[r2SCAN] titanium vanadium nitride TiVN2 (space group P4/mmm): average linear TEC at T = 100 K = 2.0 ×10⁻⁶ K⁻¹, average linear TEC at T = 200 K = 4.6 ×10⁻⁶ K⁻¹, average linear TEC at T = 300 K = 6.2 ×10⁻⁶ K⁻¹, average linear TEC at T = 400 K = 7.0 ×10⁻⁶ K⁻¹, average linear TEC at T = 500 K = 7.5 ×10⁻⁶ K⁻¹, average linear TEC at T = 700 K = 8.0 ×10⁻⁶ K⁻¹
[r2SCAN] diamond-cubic germanium (space group Fd-3m): average linear TEC at T = 1000 K = 7.1 ×10⁻⁶ K⁻¹, average linear TEC at T = 1300 K = 7.2 ×10⁻⁶ K⁻¹